* (001) tetragonal Ba$_2$N$_2$Ni surface [I4/mmm], thickness t = 18.9 Å: BEEF-vdW work function 2.20 eV
* In4Al4P7As [Pm], neutral Al vacancy (site 4 of 4), 32-atom cell: hybrid DFT (HSE06) calculated widest gap near the Fermi level 1.441 eV, calculated gap between filled and empty levels 0.000 eV